First-principles data

At the DD-r2SCAN level, the Si–vacancy complex (SiGa–VGa) in GaN (gallium mononitride) (total magnetic moment 1 μB for q = +1 and 2 μB for q = 0) (remark: the spin is unsure; may be a broken-symmetry spin state; the carrier's state changes on the way, so the curve is extrapolated; the carrier changes its orbital on the way; from an extrapolated curve; such barriers missed their lab check, and real ones can be far lower) shows a height of the crossing point above the initial-state minimum in the configuration coordinate diagram, electron capture at q = +1 of 1.56 eV.